First-principles data

r²SCAN+rVV10 run on NiPd2Se6 [C2/m] finished: formation enthalpy = -0.29 eV atom⁻¹
r2SCAN run on ZrTiSi2 [Pmn2_1, orthorhombic] finished: formation enthalpy = -0.87 eV atom⁻¹
r2SCAN run on Hf2Ni9Al [P4/mmm, tetragonal] finished: formation enthalpy = -0.46 eV atom⁻¹
r²SCAN+rVV10 run on ZnAl2Te4 [Fd-3m] finished: formation enthalpy = -0.48 eV atom⁻¹
r2SCAN run on V2Cr4Si5 [Ibam, orthorhombic] finished: formation enthalpy = -0.35 eV atom⁻¹
r2SCAN run on Ca5MnPb3 [P6_3/mcm, hexagonal] finished: formation enthalpy = -0.50 eV atom⁻¹
r2SCAN run on GdP7 [P2_1/c, monoclinic] finished: formation enthalpy = -0.45 eV atom⁻¹
r2SCAN run on Y2ScInN [P4/mmm, tetragonal] finished: formation enthalpy = -1.19 eV atom⁻¹
r2SCAN run on K2B6H6 [Fm-3m, cubic] finished: formation enthalpy = -0.35 eV atom⁻¹
r²SCAN+rVV10 run on VAt3 [P6_3/mcm, hexagonal] finished: formation enthalpy = -0.44 eV atom⁻¹
r2SCAN run on Na3PdCr2S6 [C2/m] finished: formation enthalpy = -1.05 eV atom⁻¹
r2SCAN run on RaCa2MgSi2O8 [P-3] finished: formation enthalpy = -3.24 eV atom⁻¹